Relaxed structures from a DFT study of interstitial Cu at the As core of the perfect 60° dislocation in GaAs (F-43m)

They can include metastable forms and reference structures, such as a clean host or a free molecule. Learned potentials proposed many of the starting structures, and made any amorphous part.

The defect in the dipole's cell (As288CuGa288, net moment 1 μB), relaxed in r2SCAN:
577
Lattice="18.9511 -19.7375 -0.8986 22.6495 19.7375 0.508 0 0 16.0337" pbc="T T T"
As 24.824 -0.431 -0.23
As 23.018 -3.708 0.008
Ga 18.342 -2.878 -0.006
Ga 25.325 -2.869 0.009
Ga 23.183 -6.17 0.139
As 16.102 -3.751 0.078
As 20.643 -16.857 0.209
Ga 23.019 -16.021 0.209
As 23.188 -13.556 0.236
As 25.607 -10.273 0.23
Ga 20.928 -9.451 0.221
As 20.876 -6.99 0.16
As 27.959 -6.92 0.205
Ga 16.27 -6.196 0.22
As 30.341 -3.435 0.183
Ga 16.122 -16.035 0.267
As 16.277 -13.581 0.326
Ga 25.55 -12.762 0.255
Ga 18.579 -12.739 0.265
As 18.624 -10.283 0.265
Ga 27.953 -9.436 0.273
Ga 30.301 -5.987 0.277
Ga 14.069 -9.486 0.383
As 14.014 -7.061 0.386
Ga 11.648 -3.038 0.436
As 11.785 -10.291 0.511
Ga 32.878 -2.737 0.496
Ga 9.473 -6.375 0.624
As 11.169 -0.635 0.559
As 7.16 -7.049 0.726
As 9.467 -3.985 0.749
As 40.428 -0.435 0.662
As 33.512 -0.317 0.73
Ga 35.917 0.444 0.685
As 36.464 2.868 0.836
Ga 5.166 -2.854 0.881
Ga 1.193 0.446 1.049
Ga 32.137 3.966 1.01
Ga 34.444 7.039 0.961
As 5.713 -0.434 1.078
Ga 8.13 0.38 1.143
As 8.825 2.769 1.146
As 32.131 6.356 1.063
As 29.9 3.113 1.156
Ga 27.564 7.077 1.248
Ga 29.815 10.278 1.166
Ga 11.368 3.475 1.296
As 11.318 6.015 1.26
Ga 13.657 6.934 1.337
As 13.66 9.451 1.28
As 27.522 9.498 1.262
Ga 25.329 13.59 1.343
Ga 25.452 3.742 1.414
As 18.411 6.156 1.414
As 25.316 6.188 1.356
Ga 20.718 6.985 1.408
As 20.672 9.446 1.38
Ga 16.005 10.276 1.354
Ga 22.975 10.282 1.355
As 23.027 12.739 1.383
As 16.065 12.762 1.357
Ga 18.424 13.559 1.399
As 25.501 16.044 1.421
As 16.263 2.844 1.474
As 23.216 2.861 1.508
Ga 18.569 3.692 1.499
As 18.622 16.022 1.459
Ga 20.993 16.866 1.468
As 14.454 -0.535 1.582
As 21.365 -0.439 1.748
Ga 16.695 0.402 1.665
Ga 23.623 0.421 1.732
As 28.276 -0.357 1.773
As 19.521 -3.715 2.02
Ga 21.799 -2.88 1.982
Ga 30.277 0.894 2.047
As 26.607 -3.655 2.057
Ga 14.937 -2.945 2.068
Ga 28.954 -2.766 2.119
Ga 19.534 -16.02 2.221
Ga 22.038 -12.731 2.241
As 22.093 -10.267 2.227
Ga 24.423 -9.451 2.224
As 17.422 -7.011 2.225
As 24.39 -6.976 2.159
Ga 19.701 -6.17 2.156
Ga 26.718 -6.134 2.185
As 17.201 -16.883 2.257
As 19.709 -13.562 2.261
Ga 15.18 -12.732 2.344
As 29.119 -10.313 2.297
Ga 17.483 -9.459 2.274
As 31.477 -6.884 2.312
As 15.2 -10.296 2.372
Ga 12.874 -6.285 2.413
As 12.758 -3.872 2.408
Ga 10.638 -9.528 2.539
Ga 33.855 -6.119 2.457
As 34.018 -3.637 2.506
As 10.613 -7.128 2.599
Ga 36.451 -2.862 2.57
As 36.976 -0.432 2.678
Ga 39.352 0.421 2.675
Ga 6.069 -6.213 2.756
Ga 8.446 -3.103 2.8
Ga 32.572 0.724 2.776
As 6.148 -3.78 2.859
Ga 35.461 3.785 2.86
As 35.54 6.209 2.943
As 2.268 -0.412 3.046
As 33.171 3.082 2.981
As 9.025 -0.736 3.137
Ga 4.641 0.442 3.078
As 5.201 2.868 3.108
Ga 30.996 7.112 3.091
As 30.964 9.515 3.148
Ga 7.643 3.632 3.15
Ga 28.765 3.906 3.176
As 7.759 6.119 3.166
As 28.717 6.314 3.235
Ga 10.138 6.9 3.244
As 12.676 2.719 3.33
Ga 12.489 10.326 3.264
Ga 26.393 10.306 3.283
As 26.422 12.742 3.331
As 26.601 2.914 3.423
Ga 14.999 3.646 3.438
As 14.883 6.128 3.364
As 21.886 6.161 3.417
Ga 17.212 6.971 3.405
Ga 24.165 7.007 3.365
As 17.182 9.446 3.366
As 24.113 9.456 3.351
Ga 19.511 10.266 3.385
As 19.572 12.731 3.401
Ga 21.899 13.566 3.397
Ga 24.428 16.892 3.442
Ga 13.143 0.256 3.462
As 19.773 2.86 3.527
Ga 22.048 3.705 3.497
As 22.096 16.024 3.461
As 17.9 -0.443 3.719
Ga 20.164 0.414 3.713
Ga 27.048 0.496 3.725
As 24.824 -0.431 3.777
As 23.018 -3.708 4.015
Ga 18.342 -2.878 4.003
Ga 25.325 -2.869 4.017
Ga 23.183 -6.17 4.147
As 16.104 -3.752 4.093
As 20.643 -16.857 4.217
Ga 23.018 -16.021 4.216
As 23.188 -13.556 4.244
As 25.606 -10.272 4.24
Ga 20.928 -9.451 4.228
As 20.876 -6.99 4.168
As 27.959 -6.919 4.214
Ga 16.27 -6.196 4.23
As 30.341 -3.435 4.192
Ga 16.122 -16.037 4.274
As 16.278 -13.583 4.331
Ga 25.55 -12.761 4.265
Ga 18.579 -12.739 4.272
As 18.624 -10.283 4.273
Ga 27.952 -9.435 4.282
Ga 30.301 -5.986 4.286
Ga 14.071 -9.489 4.393
As 14.017 -7.067 4.398
Ga 11.644 -3.026 4.424
As 11.133 -0.652 4.404
As 11.786 -10.292 4.52
Ga 32.877 -2.737 4.504
Ga 9.472 -6.378 4.631
As 7.16 -7.052 4.735
As 40.427 -0.435 4.67
As 33.511 -0.317 4.738
Ga 35.916 0.444 4.692
As 9.471 -3.994 4.754
As 36.464 2.867 4.844
Ga 5.16 -2.855 4.89
Ga 32.137 3.965 5.018
Ga 34.444 7.038 4.969
As 5.697 -0.437 5.086
Ga 8.111 0.346 5.106
Ga 1.193 0.446 5.055
As 32.131 6.356 5.071
As 8.818 2.749 5.154
As 29.901 3.112 5.164
Ga 29.813 10.276 5.175
Ga 11.355 3.463 5.292
As 11.316 6.008 5.267
Ga 13.654 6.93 5.344
Ga 27.563 7.077 5.256
As 13.659 9.448 5.288
As 27.521 9.497 5.271
Ga 25.452 3.742 5.422
As 18.41 6.154 5.422
As 25.316 6.188 5.364
Ga 20.716 6.984 5.416
As 20.671 9.445 5.388
Ga 16.004 10.275 5.362
Ga 22.975 10.282 5.363
As 23.026 12.739 5.391
As 16.064 12.761 5.365
Ga 18.423 13.559 5.407
Ga 25.328 13.59 5.352
As 25.497 16.042 5.43
As 16.26 2.84 5.481
As 23.216 2.861 5.516
Ga 18.564 3.69 5.507
As 18.622 16.022 5.467
Ga 20.992 16.866 5.475
As 14.446 -0.538 5.564
Ga 16.679 0.394 5.676
Ga 23.625 0.422 5.739
As 21.369 -0.439 5.754
As 28.275 -0.357 5.781
As 19.524 -3.716 6.028
Ga 21.8 -2.88 5.99
As 26.606 -3.655 6.065
Ga 14.934 -2.928 6.078
Ga 28.953 -2.767 6.127
Ga 30.277 0.894 6.056
Ga 19.532 -16.019 6.229
Ga 22.036 -12.73 6.248
As 22.092 -10.266 6.236
Ga 24.423 -9.451 6.233
As 17.424 -7.013 6.233
As 24.39 -6.976 6.168
Ga 19.703 -6.171 6.164
Ga 26.717 -6.134 6.194
As 17.199 -16.882 6.265
As 19.708 -13.561 6.27
As 29.119 -10.315 6.305
Ga 17.485 -9.461 6.282
As 31.477 -6.885 6.32
Ga 15.182 -12.739 6.351
As 15.204 -10.306 6.378
Ga 12.871 -6.275 6.416
As 12.754 -3.86 6.4
Ga 10.639 -9.527 6.547
Ga 33.854 -6.119 6.465
As 34.018 -3.637 6.514
As 10.614 -7.127 6.607
Ga 36.45 -2.862 6.578
As 36.974 -0.431 6.686
Ga 39.349 0.422 6.682
Ga 6.07 -6.211 6.763
Ga 8.454 -3.099 6.798
Ga 32.572 0.723 6.785
As 6.153 -3.778 6.864
Ga 35.462 3.784 6.869
As 33.171 3.081 6.99
As 35.54 6.207 6.951
As 9.043 -0.733 7.112
As 2.261 -0.412 7.054
Ga 4.631 0.443 7.083
As 5.198 2.867 7.116
Ga 30.996 7.112 7.099
Ga 7.643 3.627 7.151
Ga 28.765 3.906 7.184
As 7.758 6.115 7.174
As 28.717 6.314 7.243
Ga 10.137 6.896 7.249
As 30.965 9.515 7.156
As 12.674 2.712 7.328
Ga 12.489 10.325 7.272
Ga 26.393 10.306 7.29
As 26.423 12.742 7.338
Ga 13.142 0.247 7.443
As 26.601 2.914 7.431
Ga 14.996 3.644 7.443
As 14.882 6.126 7.37
As 21.886 6.161 7.425
Ga 17.211 6.97 7.412
Ga 24.165 7.007 7.373
As 17.182 9.445 7.374
As 24.113 9.457 7.359
Ga 19.51 10.265 7.392
As 19.571 12.73 7.409
Ga 21.898 13.565 7.405
Ga 24.423 16.892 7.449
As 19.773 2.86 7.534
Ga 22.048 3.705 7.505
As 22.093 16.024 7.469
As 17.912 -0.445 7.717
Ga 20.171 0.414 7.718
Ga 27.048 0.496 7.734
As 24.824 -0.431 7.786
As 23.017 -3.707 8.024
Ga 18.344 -2.879 8.009
Ga 25.324 -2.869 8.026
As 16.106 -3.751 8.098
As 20.64 -16.857 8.225
Ga 23.016 -16.019 8.221
As 25.606 -10.274 8.248
Ga 20.927 -9.451 8.238
As 20.875 -6.99 8.177
As 27.959 -6.92 8.223
Ga 16.272 -6.195 8.237
Ga 23.183 -6.17 8.156
As 30.341 -3.435 8.2
Ga 16.122 -16.036 8.284
As 16.277 -13.581 8.344
As 23.187 -13.555 8.252
Ga 25.55 -12.763 8.271
Ga 18.578 -12.739 8.282
As 18.623 -10.283 8.283
Ga 27.953 -9.437 8.29
Ga 30.301 -5.987 8.294
Ga 14.074 -9.499 8.395
As 14.023 -7.079 8.39
Ga 11.646 -3.026 8.419
As 11.136 -0.651 8.401
As 11.786 -10.294 8.527
Ga 32.878 -2.737 8.513
Ga 9.472 -6.378 8.638
As 7.16 -7.053 8.742
As 40.421 -0.435 8.677
As 33.512 -0.317 8.747
Ga 35.918 0.444 8.702
As 9.472 -3.992 8.756
Ga 5.156 -2.858 8.889
As 36.464 2.868 8.853
Ga 32.137 3.964 9.026
Ga 34.443 7.036 8.977
As 5.691 -0.44 9.087
Ga 8.108 0.337 9.073
Ga 1.183 0.447 9.06
As 32.131 6.354 9.079
As 8.815 2.741 9.158
As 29.9 3.112 9.173
Ga 29.813 10.276 9.182
Ga 11.35 3.457 9.284
As 11.316 6.005 9.274
Ga 13.654 6.929 9.35
Ga 27.563 7.076 9.264
As 13.659 9.448 9.296
As 27.521 9.496 9.278
Ga 25.452 3.742 9.43
As 18.411 6.155 9.429
As 25.316 6.188 9.373
Ga 20.717 6.984 9.424
As 20.671 9.445 9.396
Ga 16.004 10.274 9.369
Ga 22.974 10.282 9.371
As 23.025 12.738 9.399
As 16.064 12.761 9.373
Ga 18.423 13.558 9.416
Ga 25.326 13.588 9.358
As 25.494 16.041 9.436
As 16.263 2.838 9.486
As 23.216 2.861 9.523
Ga 18.566 3.691 9.513
As 18.62 16.022 9.475
Ga 20.99 16.866 9.484
As 14.469 -0.538 9.554
Ga 16.699 0.391 9.671
Ga 23.625 0.422 9.748
As 21.368 -0.439 9.764
As 28.275 -0.357 9.79
As 19.522 -3.715 10.037
Ga 21.8 -2.88 9.999
As 26.606 -3.656 10.074
Ga 14.945 -2.927 10.087
Ga 28.953 -2.767 10.136
Ga 30.277 0.893 10.064
Ga 19.533 -16.02 10.238
As 22.092 -10.266 10.244
Ga 24.423 -9.451 10.241
As 17.421 -7.011 10.243
As 24.39 -6.976 10.176
Ga 19.701 -6.17 10.174
Ga 26.717 -6.134 10.202
As 17.2 -16.883 10.275
As 19.709 -13.562 10.279
Ga 22.037 -12.731 10.257
As 29.119 -10.319 10.314
Ga 17.483 -9.459 10.292
As 31.477 -6.886 10.328
Ga 15.18 -12.732 10.363
As 15.2 -10.297 10.392
Ga 12.883 -6.309 10.409
As 12.778 -3.902 10.37
Ga 33.854 -6.12 10.473
As 34.018 -3.638 10.523
Ga 10.638 -9.531 10.555
As 10.615 -7.132 10.611
Ga 36.451 -2.862 10.587
As 36.976 -0.432 10.696
Ga 39.352 0.421 10.693
Ga 6.067 -6.217 10.769
Ga 8.439 -3.116 10.793
Ga 32.572 0.723 10.793
As 6.141 -3.784 10.869
Ga 35.462 3.784 10.878
As 33.171 3.081 10.999
As 35.54 6.209 10.961
As 8.962 -0.729 11.124
As 2.252 -0.412 11.058
Ga 4.615 0.447 11.075
As 5.195 2.867 11.121
Ga 30.995 7.11 11.107
Ga 7.642 3.623 11.154
Ga 28.765 3.905 11.193
As 7.758 6.112 11.181
As 30.964 9.512 11.163
As 12.682 2.748 11.343
As 28.716 6.313 11.252
Ga 10.137 6.892 11.256
Ga 12.488 10.324 11.28
Ga 26.392 10.304 11.298
As 26.419 12.74 11.346
Ga 13.272 0.34 11.45
As 26.601 2.913 11.44
As 14.887 6.135 11.379
As 21.886 6.161 11.433
Ga 17.217 6.975 11.42
Ga 24.165 7.007 11.381
As 17.183 9.448 11.383
As 24.112 9.456 11.367
Ga 19.512 10.267 11.401
As 19.571 12.731 11.417
Ga 21.898 13.566 11.413
As 19.774 2.861 11.542
Ga 15.017 3.659 11.452
Ga 22.049 3.705 11.513
As 22.092 16.024 11.478
Ga 24.422 16.89 11.455
As 17.91 -0.443 11.727
Ga 20.171 0.416 11.729
Ga 27.048 0.496 11.743
As 24.824 -0.432 11.795
As 23.018 -3.708 12.033
Ga 18.345 -2.876 12.02
Ga 25.325 -2.869 12.035
As 16.105 -3.749 12.109
As 11.215 -0.76 12.065
As 20.642 -16.857 12.234
Ga 23.017 -16.021 12.231
Ga 20.928 -9.451 12.246
As 20.875 -6.99 12.186
As 27.959 -6.92 12.231
Ga 16.269 -6.194 12.248
Ga 23.183 -6.17 12.164
As 30.341 -3.435 12.208
Ga 16.122 -16.036 12.292
As 23.187 -13.556 12.261
Ga 25.55 -12.763 12.279
Ga 18.579 -12.739 12.29
As 18.624 -10.283 12.29
As 25.607 -10.274 12.256
Ga 27.953 -9.437 12.298
Ga 30.301 -5.987 12.302
As 16.277 -13.581 12.351
Ga 14.07 -9.484 12.413
As 14.013 -7.059 12.416
Ga 11.657 -3.133 12.386
As 11.786 -10.291 12.537
Ga 32.878 -2.737 12.521
Ga 9.469 -6.389 12.644
As 7.156 -7.057 12.749
As 40.428 -0.435 12.689
Ga 35.917 0.443 12.711
As 9.457 -4.001 12.756
As 33.511 -0.317 12.756
Ga 5.154 -2.861 12.898
As 36.464 2.868 12.862
Ga 32.137 3.966 13.035
Ga 34.444 7.039 12.987
As 5.661 -0.437 13.082
Ga 1.193 0.446 13.075
Ga 8.056 0.354 13.108
As 32.131 6.356 13.088
As 8.811 2.742 13.168
As 29.9 3.113 13.181
Ga 29.812 10.272 13.19
Ga 11.358 3.459 13.317
As 11.317 6.005 13.285
Ga 27.563 7.075 13.273
As 13.659 9.448 13.305
As 27.52 9.495 13.287
Ga 25.452 3.741 13.439
As 18.412 6.157 13.438
As 25.315 6.187 13.381
Ga 13.656 6.931 13.361
Ga 20.719 6.985 13.433
As 20.672 9.446 13.405
Ga 16.005 10.275 13.378
Ga 22.975 10.282 13.379
As 23.025 12.738 13.407
As 16.064 12.761 13.382
Ga 18.424 13.559 13.425
Ga 25.326 13.588 13.367
As 25.492 16.04 13.445
As 16.267 2.845 13.498
As 23.215 2.861 13.532
Ga 18.572 3.694 13.523
As 18.622 16.022 13.484
Ga 20.993 16.866 13.494
As 14.453 -0.521 13.591
Ga 16.699 0.398 13.683
As 21.367 -0.439 13.774
As 28.275 -0.357 13.798
Ga 23.624 0.421 13.757
As 19.523 -3.715 14.046
Ga 21.801 -2.88 14.008
As 26.607 -3.655 14.082
Ga 14.937 -2.924 14.09
Ga 28.953 -2.767 14.144
Ga 30.276 0.894 14.073
Ga 19.533 -16.02 14.247
Ga 24.423 -9.451 14.249
As 24.39 -6.976 14.184
Ga 19.702 -6.17 14.182
Ga 26.718 -6.134 14.21
As 17.201 -16.882 14.283
As 19.709 -13.562 14.287
Ga 22.037 -12.731 14.266
As 22.093 -10.267 14.252
As 29.12 -10.316 14.322
Ga 17.484 -9.46 14.3
As 17.423 -7.012 14.251
As 31.477 -6.885 14.337
Cu 11.079 -0.46 14.313
Ga 15.181 -12.734 14.37
As 15.201 -10.298 14.399
Ga 12.869 -6.265 14.438
As 12.749 -3.841 14.423
Ga 33.855 -6.119 14.482
As 34.018 -3.637 14.531
Ga 10.64 -9.525 14.564
As 10.613 -7.122 14.624
Ga 36.451 -2.862 14.596
As 36.976 -0.432 14.704
Ga 39.352 0.421 14.701
Ga 6.065 -6.221 14.779
Ga 8.442 -3.14 14.81
Ga 32.572 0.723 14.802
As 6.138 -3.787 14.878
Ga 35.462 3.784 14.886
As 33.171 3.081 15.007
As 35.54 6.208 14.969
As 8.893 -0.742 15.147
As 2.268 -0.412 15.074
Ga 4.64 0.445 15.108
As 5.199 2.868 15.133
Ga 30.996 7.113 15.117
Ga 7.64 3.627 15.166
Ga 28.765 3.906 15.201
As 7.759 6.115 15.19
As 30.965 9.517 15.173
As 28.717 6.315 15.26
Ga 10.137 6.897 15.266
Ga 12.489 10.325 15.289
Ga 26.392 10.303 15.308
As 12.69 2.735 15.365
As 26.601 2.914 15.448
As 14.888 6.137 15.389
As 21.886 6.16 15.442
Ga 17.217 6.976 15.429
Ga 24.165 7.006 15.39
As 17.184 9.449 15.391
As 24.112 9.455 15.376
Ga 19.513 10.268 15.41
As 19.572 12.732 15.426
As 26.418 12.739 15.355
Ga 21.9 13.566 15.422
Ga 13.231 0.298 15.528
Ga 15.015 3.66 15.462
Ga 22.048 3.705 15.522
As 22.095 16.024 15.487
Ga 24.427 16.892 15.468
As 19.773 2.86 15.552
As 17.902 -0.443 15.739
Ga 20.166 0.414 15.737
Ga 27.048 0.497 15.752
